one adsorbed Cr atom on an Os(0001) substrate by r2SCAN+rVV10 (remark: functionals disagree on its spin) -> nearest-neighbor Os distance at the saddle point of the minimum-barrier hop 2.54 Å, adatom z coordinate at the saddle point of the easiest hop, with the clean surface's topmost atom at z = 0 2.11 Å, Bader charge at the saddle point for the most favorable hop 0.70 e, absolute value of the Hirshfeld-projected spin moment on the adatom, easiest-hop TS 4.14 Bohr magnetons